First-principles data

[PBEsol with a finer k-mesh on r²SCAN+rVV10 geometries] short-circuited TiN(111)/Hf0.5Zr0.5O2(001)/TiN(111) capacitor with a polar Pca2_1 film and Ti-terminated electrodes, 8 cation planes thick, ordered alloy, at -2% biaxial strain, rock-salt TiN strained to fit the film, abrupt single-domain model, polarization counted from cubic fluorite (remark: the same calculation in HSE06 missed its lab check): conduction-band offset from the electrode Fermi level (P away from the interface) = 0.84 eV, n-type SBH (polarization into the interface) = 0.52 eV, Schottky barrier for holes ΦBp (P away from the contact) = 3.20 eV, hole barrier Φh at the interface with positive bound polarization charge = 3.53 eV
[CCSD(T)//ωB97X-D3(BJ)] gaseous SiF3(NH2), name: aminotrifluorosilane (remark: not checked against measurements): vertical ionization energy = 11.51 eV, adiabatic ionization energy = 10.68 eV
[DD-PBE0 on HSE06 geometries] BN (F-43m), vacancy of B next to a vacancy of N, charge +2, spin 1, about C3v symmetry, nucleus: B with 4 N at 1.52 to 1.58 Å, 1.52 Å from the atom with the most spin, mean of 6 alike: isotropic ¹¹B hyperfine coupling constant = -7.23 MHz, dipolar hyperfine coupling T of ¹¹B (A∥ = a_iso + 2T) = 1.49 MHz, net unpaired spin inside the atomic Voronoi polyhedron = -0.001 electrons
[DD-RSH-CAM] InAl7N8 (Cm), Au on Al's site, an ordered alloy, on the 4b site with 4 N neighbours at a mean 1.90 Å: d_min(Au–N), q = -1 = 2.15 Å, Au displacement from the ideal lattice site, charge state -1 = 0.11 Å, d_min(Au–N), q = -2 = 2.23 Å, Au displacement from the ideal lattice site, charge state -2 = 0.23 Å
[DFT-PBEsol] polar orthorhombic (Pca21) HfO2 with Ca on 3.12% of the cation sites and compensating vacancies on 1.56% of the O sites, (001) film at +1% biaxial strain, one quasi-random Hf31CaO63 cell, uniform polarization reversal with oxygen crossing the cation planes, through Pbcm (remark: the same calculation in r2SCAN+rVV10 missed its lab check; real films switch at far lower fields): intrinsic Ec from the steepest slope of the path (forward) = 18.2 MV/cm, intrinsic coercive field for backward switching, from the steepest slope of the energy path = 18.2 MV/cm
[ωB97X-D3(BJ)] gaseous Ru(EtCp)2⁺, doublet, cation of: bis(ethylcyclopentadienyl)ruthenium: smallest ruthenium–carbon internuclear separation (central atom to ligand) = 2.170 Å, max. central atom-ligand distance d(Ru-C) = 2.268 Å, EtCp-Ru-EtCp angle = 178 degrees
[ωB97X-D3(BJ)] gaseous RhF6, name: rhodium hexafluoride: energy of zero-point vibrations = 0.402 eV, smallest harmonic wavenumber = 178 cm^-1, highest normal-mode frequency (harmonic) = 747 cm^-1
[r²SCAN with HSE06 band edges] rutile TiO2 (P4_2/mnm, tetragonal), P at the Ti position (P_Ti), dopant-favourable growth limit, (Δμ_P, Δμ_Ti) = (0, -3.14) eV with respect to the elements (remark: not checked against measurements): ΔEf(q = +1) with the Fermi energy at the VBM = -0.84 eV, formation energy with the Fermi level at midgap = 0.85 eV
[ωB97M-V/C-PCM//B3LYP-D4] HF-promoted Si–N hydrolysis of the silicon nitride model cluster Si(NHSiH3)3-NH2 in water, with 3 extra explicit water molecules and 1 M etchant, via an associative route (remark: this method missed its lab check): relative Gibbs energy of the pre-reactive complex (25 °C, separated reactants as zero) = 8.6 kJ mol⁻¹, relative Gibbs energy of TS1 (Si-O bond forming and H transfer, 25 °C, separated reactants taken as zero) = 45.8 kJ mol⁻¹, ΔG(separated reactants → intermediate adduct) at 25 °C = 15.7 kJ mol⁻¹, Gibbs free energy change from the separated reactants to the product complex at 25 °C = -51.3 kJ mol⁻¹
[DFT (r2SCAN)] HfO2 (Pca21), C on O's site next to Ta on Hf's site, charge -1, at a 4-fold site of O, C1 symmetry, local vibrational mode: the only one, mainly a stretch of Ta-C (remark: its lab check passed, but had no case like this): harmonic wavenumber = 945 cm^-1, harmonic vibrational wavenumber after ¹²C → ¹³C isotopic substitution of the defect's C = 913 cm^-1
[scalar-relativistic LDA] two-atom system of uncharged O and La in free space, lowest state found, classical two-body scattering using the repulsive portion of V(R), COM collision energy (remark: not checked against measurements): transport cross-section σtr at E = 100 eV = 2.93 Å², transport cross-section σtr at E = 300 eV = 1.87 Å², transport cross-section σtr at E = 1000 eV = 0.925 Å²
[optB88-vdW//rev-vdW-DF2] the reaction Mo(C6H6)(CO)3* → Mo(cyclo[CCHCHCHCHCH])(CO)3* + H* on Mo(110) (remark: this method puts whole depositions too far uphill): reaction energy with each species adsorbed separately = -0.12 eV
[rev-vdW-DF2] TS for inward diffusion of P at Ir(111), 1.7 P atoms/nm², between its most stable site on the surface and that 2.15 to 4.3 Å deep (remark: the saddle leads to a state with a displaced host atom): P z-coordinate relative to the top atoms of the clean slab (positive towards vacuum) = 0.43 Å, distance between P and the closest Ir atom = 2.15 Å, atoms-in-molecules (AIM) charge of phosphorus = 0.33 e
[PBE0-D3(BJ)] gas-phase reaction MoCl4(NCMe)2 → MoCl4(NCMe) + MeCN, NCMe: acetonitrile: Mo-N bond length to the leaving ligand in the reactant = 2.105 Å, sum of Wiberg-Mayer bond orders to the leaving ligand = 0.46, relaxed bond force constant k_relaxed for the bond that dissociates = 145 N/m, q_Bader(LG), reactant (LG = leaving group) = 0.07 e, electronic dissociation energy to unrelaxed fragments = 153 kJ mol⁻¹
[DFT (r2SCAN)] MgO (Fm-3m), Cl on O's site, charge +1, atom: O with 6 Mg at 1.94 to 2.13 Å, 4.3 Å from the defect: QTAIM atomic charge of O in the ground state = -1.66 e, defect-induced change in the Bader charge on oxygen = 0.01 e
[rev-vdW-DF2//r²SCAN+rVV10] Cl adsorbed on clean NiAl(110), coverage 17.3 nm⁻², reaction HCl(g) → Cl(surface) + 1/2 H2(g), lateral cell area of 0.92 nm² (remark: r2SCAN+rVV10 missed its lab check; a rebuilt layer, which a real surface needn't reach): average reaction energy from zero to this coverage = -0.93 eV
[DFT-PBEsol] (100)-oriented TiO2/HfO2 superlattice in the rutile structure, stress-free P2 phase, 1/3 cation-plane repeat, a, b, c directions of ideal rutile (remark: not checked against measurements; undoped rutile TiO2 comes out much too soft): polar displacement parallel to a averaged over titanium sites = 0.000 Å, average b-axis polar displacement of titanium atoms = 0.000 Å, polar displacement parallel to c averaged over titanium sites = 0.272 Å, ionic polarization calculated from formal charges = 13.0 μC cm⁻²
[DFT (r2SCAN)] orthorhombic Hf0.5Zr0.5O2 MIM capacitor with (111)-oriented TiN electrodes, 5.6 added O atoms per nm² and one Ti replaced by La, electrode surface layer at interface 1, local coordination 3×N + 3×O, areal concentration 6.3×10¹³ cm⁻² (remark: one site in one model; not checked against measurements): energy of formation with respect to double hexagonal close-packed lanthanum and hexagonal close-packed titanium, with the Fermi level set by the electrode = 2.44 eV
[hybrid DFT (HSE06)] monoclinic InGaZnO4 (P2/m, monoclinic), Ga-on-Zn antisite next to an In vacancy (Ga_Zn–V_In), Ga and Zn ordered in rows, charge -1, spin 1/2, on the In site with 6 O at a mean 2.19 Å, about Cs symmetry, nucleus: Ga with 5 O at 1.87 to 2.17 Å, 3.7 Å from the atom with the most spin, mean of 2 alike (remark: the isotropic part lacks core polarization): ⁶⁹Ga isotropic hyperfine coupling = -2.85 MHz, ⁶⁹Ga anisotropic hyperfine parameter b (A∥ = a + 2b) = 0.38 MHz
[DFT (r2SCAN)] amorphous In-Ga-Zn oxide (In:Ga:Zn = 4:1:1), O atom (bonded to 2 In and 1 Zn; 3.89 Å from the defect) at interstitial H (charge -1; as a hydroxyl; nearest metals In at 2.4 Å, Zn at 2.6 Å, In at 2.8 Å, In at 2.8 Å and In at 3.1 Å) (remark: not checked against measurements; a learned potential made the glass; metals trap two of the electrons, and in HSE06 such forms are almost never as stable as charge +1; includes a lasting rearrangement of the glass; without the cell's charged background, about 0.2 eV higher per unit of positive charge; with the core hole its sign may differ): initial-state O 1s binding energy relative to the average for oxygen in the defect-free film = -0.14 eV, initial-state O 1s core-level binding energy shift relative to the same atom in the defect-free structure = 0.25 eV
[ωB97M(2)//PBE0-D3(BJ)] gas-phase reaction Rh(allyl)(CO)2 → Rh(CO)2 + allyl (remark: not checked against measurements): bond dissociation energy at 298 K (as an enthalpy) = 352.8 kJ mol⁻¹
[hybrid DFT (HSE06)] beta-Si3N4, N vacancy (V_N), charge -2, spin 1/2, on the N site with 3 Si at a mean 1.74 Å, about Cs symmetry, nucleus: N with 3 Si at 1.71 to 1.81 Å, 3.79 Å from the atom with the most spin, mean of 2 alike: ¹⁴N isotropic hyperfine coupling constant = 3.83 MHz, ¹⁴N dipolar HFCC A_dip (A∥ = A_iso + 2A_dip) = 0.45 MHz, e²Qq/h (¹⁴N) = -2.37 MHz, asymmetry of the EFG tensor = 0.21, net unpaired spin inside the atomic Voronoi polyhedron = 0.014 electrons, PAW-sphere s spin population of the atom = 0.001 electrons
[r²SCAN+rVV10//rev-vdW-DF2] surface reaction NH3* + F* ⟶ NH2* + HF* on the Ni/Si-terminated NiSi(111) slab (remark: the same calculation in rev-vdW-DF2 missed its lab check; the top lies below the separated reactants or products): activation barrier with respect to the separately adsorbed reactants = 1.70 eV
[r²SCAN+rVV10] otherwise H-covered Si(110), reaction GeH3SiH3(g) → GeH3* + SiH3* (dissociative adsorption) at two bonded surface atoms (bare Si and bare Si), 1.25 nm² cell (remark: this method missed its lab check on barriers; a lower path may exist): energy barrier relative to the adsorbed reactants = 0.68 eV, TS energy relative to isolated reactants = 0.10 eV, reverse barrier height = 2.69 eV, overall energy barrier (largest rise from any state to a subsequent one) = 0.68 eV